First-principles data

Compound, Space group, System, Theory, Remark, Defect formation enthalpy ΔHf [eV]
Hg₂Zn₃S₅, P1, "Hᵢ (q = 0) defect, 30-atom supercell, referenced to the pure elements", MACE-MPA-0 (machine-learned potential), -, 0.76
TaNbRu₆, P4/mmm, "V_{Ru} (q = 0) defect (next to 4 Nb and 8 Ru), 32-atom supercell, referenced to the pure elements", BLYP, doubtful: it includes the strain energy of another functional's geometry, 0.95
LiBeAs, P4/nmm, "V_{Li} (q = 0) defect, 48-atom supercell, referenced to the pure elements", DFT (r2SCAN), doubtful: it includes the strain energy of another functional's geometry, 1.62
Ge₅C, I-4m2, "V_{Ge} (q = 0) defect (site 2 of 3), Ge-rich environment, 30 atoms per supercell", DFT (PBEsol), -, 0.34
In₄PAs₂Sb, Pm, "Sb_{In} (q = 0) defect (next to 1 As, 1 P and 2 Sb), 32-atom supercell, referenced to the pure elements", MACE-MPA-0 (machine-learned potential), -, 1.09
PdSe₂, Pa-3, "V_{Pd} (q = 0) defect, Pd-rich environment, 24 atoms per supercell", SevenNet-0 (machine-learned potential), -, 0.91
La₃CuGeSe₇, P6₃, "Ge_{Se} (q = 0) defect (site 2 of 3), 24-atom supercell, referenced to the pure elements", DFT (PBE), -, 3.67
CuAu-ordered AlGaAs2, P-4m2, "neutral Ga vacancy, 32-atom cell, from the pure elements", DFT (PBE), -, 3.59
Na₂Au, I4/mcm, "V_{Au} (q = 0) defect, Na-rich environment, 24 atoms per supercell", MACE-MPA-0 (machine-learned potential), -, 0.26
ZrTi3O8, Cm, "neutral O interstitial, 36-atom cell, from the pure elements", DFT (PBEsol), -, 0.81
BiSb3SeTe5, Cm, "neutral Bi-on-Sb antisite (site 3 of 3), 30-atom cell, from the pure elements", PBE+D3(BJ), -, -0.29
Sn₂GeSi, P3m1, "V_{Sn} (q = 0) defect (next to 4 Sn), 32-atom supercell, referenced to the pure elements", DFT (r2SCAN), -, 1.15
Mg₂Sn₃O₈, P6₃mc, "V_{Mg} (q = 0) defect (4-fold site), 26-atom supercell, referenced to the pure elements", PBE+D3, doubtful: it includes the strain energy of another functional's geometry, 9.02
SnGe₄STe₄, P1, "V_{Te} (q = 0) defect (site 2 of 4), 30-atom supercell, referenced to the pure elements", rVV10, -, 2.36
TaWSi₂C₄, P3m1, "Cuᵢ (q = 0) defect, 32-atom supercell, referenced to the pure elements", DFT (PBEsol), doubtful: it includes the strain energy of another functional's geometry, 1.79
PdSeS, P2₁/c, "V_{Se} (q = 0) defect, 24-atom supercell, referenced to the pure elements", SevenNet-l3i5 (machine-learned potential), doubtful: it includes the strain energy of another functional's geometry, 0.74